Calculated properties

DFT (LDA) gives Te4Sb3AsCl4 in Cm (-3% biaxial strain in the (001) plane) an E(ε) − E(0) of 8.452 meV atom⁻¹ and an average in-plane stress (tensile positive) of -1.603 GPa.

DFT-r2SCAN gives TiNb₂RuN₂ in No. 44 (cell parameters taken from TiMo₂RuN₂) an e-ph coupling constant of 0.401 and an electronic mean free path ℓ at 300 K of 3.884 nm.

DFT (LDA) predicts that Ag₂CdGeSe₃Te in No. 8 (biaxially strained by -0.8% in the (010) plane) has a cell volume per atom of 26.0 Å^3/atom.

PET-OMat-S (machine-learned potential) predicts that V₄Pd in No. 69 has an isotropic shear modulus μ (Hill approximation) of 40.75 GPa, a modulus of elasticity (Hill average) of 113.5 GPa, a Poisson's ratio from the Hill-averaged bulk and shear moduli of 0.392, a longitudinal sound velocity vl (polycrystalline) of 5.556 km s⁻¹, a vt (polycrystal) of 2.338 km s⁻¹ and a θD from elastic constants of 328.0 K.

PET-OMat-S (machine-learned potential) predicts that Ti₂AlC in No. 166 (biaxially strained by -0.5% in the (112̄0) plane) has a lowest optical phonon frequency at Γ (imaginary shown as negative) of 180.1 1/cm.

DFT-PBEsol gives SrCaZn₂Cl₈ in No. 82 a cell volume per atom of 23.6 Å^3/atom.

Hartree-Fock gives Cd₅Se₂Te₃ in No. 160 a calculated minimum vertical band gap of 6.423 eV.

r2SCAN+rVV10 gives γ''-NbNi3 in I4/mmm (+2% uniaxial strain along [001], other dimensions held) a calculated band gap of 0.00 eV.

DFT-r2SCAN gives HfNi2B2 in Fmmm a mean density of states in a window of roughly ±0.4 eV centred on EF of 0.507 states/eV per atom.

DFT-PBEsol predicts that SrAg₃AlGa in No. 194 has an incompressibility of 74 GPa.

MACE-MPA-0 (machine-learned potential) predicts that Ag₂MnSbS₄ in No. 121 has a max. Γ phonon freq. (computed cell) of 254.5 1/cm.

DFT-PBEsol predicts that LuPd₂Ga₂ in No. 139 (remark: doubtful: the cell is unstable against strain in DFT) has a C11 of 107.5 GPa, a C12 of 128.4 GPa, a C13 of 112.1 GPa, a C33 of 182.3 GPa and a C44 of 44.26 GPa.

DFT-HSE06 gives LaPt₂Ge₂ in No. 139 a mean density of states in a window of roughly ±0.2 eV centred on EF of 0.460 states/eV per atom.

r2SCAN+D3(BJ) gives Zr₂SSeTe₂ in No. 156 a cell volume per atom of 27.3 Å^3/atom.

MACE-MPA-0 (machine-learned potential) gives CsK₄CuO₂S in No. 123 a cell volume per atom of 29.0 Å^3/atom.

MN15-L predicts that Ca₂Cd₃Se₄Te in No. 8 has a hole effective mass mh* harmonically averaged over directions of 0.609 m0.